| crystal | space group | system | method | remark | calculated smallest direct gap [eV] |
|---|---|---|---|---|---|
| GaAs5Se6Te3 | P3m1 | biaxial ε_∥ = +3%, (0001) plane | rev-vdW-DF2 | doubtful: the gap is so narrow that the bands may be crossed or inverted | 0.270 |